A (10-10) slab of hexagonal chromium germanium carbide (Cr2GeC) (P63/mmc, no. 194) (no spin) was studied in GGA-PBEsol, where its work function equals 4.38 eV.

The (001) surface of LiCr4Se5 (I4/m) was studied in r2SCAN+rVV10, where its work function equals 4.37 eV.